{"compound": "Tl2Cu2TiTe4", "space_group": "C222", "method": "r2SCAN+rVV10", "mean Tl Bader volume [Å³]": 30.9, "mean Cu Bader volume [Å³]": 16.1, "mean Ti Bader volume [Å³]": 11.6, "mean Te Bader volume [Å³]": 36.9}
{"compound": "tetragonal MgZn2BeO4", "space_group": "I-42m", "method": "r2SCAN meta-GGA", "mean Mg Bader volume [Å³]": 5.0, "mean Zn Bader volume [Å³]": 10.4, "mean Be Bader volume [Å³]": 1.4, "mean O Bader volume [Å³]": 13.9}
{"compound": "hexagonal Co6Sn4B", "space_group": "P63/mmc", "method": "r2SCAN meta-GGA", "mean Co Bader volume [Å³]": 12.1, "mean Sn Bader volume [Å³]": 19.6, "mean B Bader volume [Å³]": 7.0}
{"compound": "cubic HfNbAl4", "space_group": "F-43m", "method": "r2SCAN meta-GGA", "mean Hf Bader volume [Å³]": 16.3, "mean Nb Bader volume [Å³]": 19.5, "mean Al Bader volume [Å³]": 15.7}
{"compound": "monoclinic AgZnSn", "space_group": "C2/m", "method": "r2SCAN meta-GGA", "mean Ag Bader volume [Å³]": 19.7, "mean Zn Bader volume [Å³]": 15.2, "mean Sn Bader volume [Å³]": 25.4}
{"compound": "triclinic C9H20ClO3PV", "space_group": "P-1", "method": "r2SCAN+rVV10", "mean V Bader volume [Å³]": 8.4, "mean H Bader volume [Å³]": 6.3, "mean C Bader volume [Å³]": 9.2, "mean P Bader volume [Å³]": 5.7, "mean O Bader volume [Å³]": 16.1, "mean Cl Bader volume [Å³]": 34.1}
{"compound": "Tl2PbAt4", "space_group": "Cmmm", "method": "r2SCAN+rVV10", "mean Tl Bader volume [Å³]": 33.3, "mean Pb Bader volume [Å³]": 28.9, "mean At Bader volume [Å³]": 55.5}
{"compound": "rhombohedral La3Rh2Pt7", "space_group": "R-3m", "method": "r2SCAN meta-GGA", "mean La Bader volume [Å³]": 19.8, "mean Rh Bader volume [Å³]": 16.3, "mean Pt Bader volume [Å³]": 19.5}